Computed values

With r2SCAN+U, we obtain for double perovskite Ca₂CoTeO₆ (at 300 kelvin) a phonon thermal conductivity in the a direction inside one 100 nm grain of 3.7 W/(m·K), an intragrain lattice thermal conductivity along b for a grain size of 100 nm of 3.6 W/(m·K) and a κ_L ∥ c (within one 100 nm grain) of 3.9 W/(m·K).
Calculations on Zr2Pt2GaSb (I-42d) (at 300 K) with r2SCAN yield a phonon thermal conductivity in the a direction inside one 100 nm grain of 6.8 W/(m·K), an intragrain lattice thermal conductivity along b for a grain size of 100 nm of 6.8 W/(m·K) and a κ_L ∥ c (within one 100 nm grain) of 6.3 W/(m·K).
With r2SCAN, we obtain for La₄N₂S₃ (C2/c, no. 15) (at 600 kelvin) a phonon thermal conductivity in the a direction inside one 100 nm grain of 0.76 W/(m·K), an intragrain lattice thermal conductivity along b for a grain size of 100 nm of 0.97 W/(m·K) and a κ_L ∥ c (within one 100 nm grain) of 0.90 W/(m·K).
Calculations on hexagonal LaCl₃ (at 300 kelvin) with r2SCAN+rVV10 yield a phonon thermal conductivity in the a direction inside one 100 nm grain of 1.6 W/(m·K), an intragrain lattice thermal conductivity along b for a grain size of 100 nm of 1.6 W/(m·K) and a κ_L ∥ c (within one 100 nm grain) of 2.8 W/(m·K).
Calculations on SrMgGe2O6 (C2/c) (at 600 K) with r2SCAN yield a phonon thermal conductivity in the a direction inside one 100 nm grain of 2.3 W/(m·K), an intragrain lattice thermal conductivity along b for a grain size of 100 nm of 2.1 W/(m·K) and a κ_L ∥ c (within one 100 nm grain) of 2.6 W/(m·K).
With r2SCAN, we obtain for Ag₂W₂O₇ (P1̄, no. 2) (at 300 kelvin) a phonon thermal conductivity in the a direction inside one 100 nm grain of 1.2 W/(m·K), an intragrain lattice thermal conductivity along b for a grain size of 100 nm of 0.96 W/(m·K) and a κ_L ∥ c (within one 100 nm grain) of 1.1 W/(m·K).
Calculations on Li₄TaN₃ (Ibca, no. 73) (at 300 kelvin) with r2SCAN yield a phonon thermal conductivity in the a direction inside one 100 nm grain of 4.8 W/(m·K), an intragrain lattice thermal conductivity along b for a grain size of 100 nm of 4.0 W/(m·K) and a κ_L ∥ c (within one 100 nm grain) of 3.8 W/(m·K).
Calculations on SrCu₂O₃ (Cmmm, no. 65) (at 300 kelvin) with r2SCAN yield a phonon thermal conductivity in the a direction inside one 100 nm grain of 8.8 W/(m·K), an intragrain lattice thermal conductivity along b for a grain size of 100 nm of 5.3 W/(m·K) and a κ_L ∥ c (within one 100 nm grain) of 3.1 W/(m·K).